Calculated properties

1. V₂ScO₆ (Cm, no. 8), temperature: 100: Boltzmann equation in r2SCAN+U (remark: without scattering by spins) directionally averaged κ_L at 100 K (BTE, r2SCAN+U) 8.29 W/(m K), lattice thermal conductivity along the least conductive direction at 100 K (BTE, r2SCAN+U) 4.26 W/(m K), lattice thermal conductivity anisotropy κ_max/κ_min at 100 K (r2SCAN+U, BTE) 2.67